Simulation summary

radium magnesium sulfide (RaMg2S3) (space group Immm, orthorhombic), (0 1 0)-oriented surface, 13.0 Å thick film by HSE06 hybrid DFT -> average nearest-neighbor distance 2.605 Å, distance between the top and bottom atomic planes of the slab 10.73 Å, minimum distance between any two atoms 2.412 Å
strontium tin phosphide (Sr4SnP) (space group P4/mmm, tetragonal), (1 0 1)-oriented surface, 13.1 Å thick film by r2SCAN meta-GGA -> average nearest-neighbor distance 3.246 Å, distance between the top and bottom atomic planes of the slab 11.38 Å, minimum distance between any two atoms 3.189 Å
magnesium gold antimonide (MgAuSb), film, in (110) orientation,, around 11 Å in thickness, indices relative to the ordered structure's axes, outermost Mg exchanged for Cd by DFT (PBEsol) -> average nearest-neighbor distance 2.752 Å, distance between the outermost atomic planes 9.462 Å, distance from a substituted site to the nearest host atom in the film 2.872 Å
TaV2Ru intermetallic (space group F-43m, cubic), (1 1 0)-oriented surface, 4.3 Å thick film by r2SCAN meta-GGA -> average nearest-neighbor distance 2.458 Å, distance between the top and bottom atomic planes of the slab 2.261 Å, minimum distance between any two atoms 2.409 Å